Calculated properties

Within DFT (r2SCAN), AlIn2N3 (Imm2) is found to have a mass density of 6.045 g cm⁻³, an average nearest-neighbour interatomic distance of 1.981 angstrom, an a of 3.360 angstrom, a unit-cell edge length b of 10.17 angstrom, a length of lattice vector c of 4.800 angstrom and an avg. NN distance at the In site (4 neighbors) of 2.158 angstrom.

PbBiVO5 (P-1) (-0.5% [001] uniaxial strain) was studied in hybrid DFT (HSE06), where its computed lowest direct bandgap equals 4.033 eV.